formula & space group & system & theory & calculated E$_g$ [eV] \\
\hline
MgSc$_2$ZrO$_6$ & R3 & - & r2SCAN meta-GGA & 4.90 \\
Ru$_3$CoAl$_4$ & I4/mmm & +1.5% biaxial (110) strain at constant perpendicular cell length & revTPSS & 0.00 \\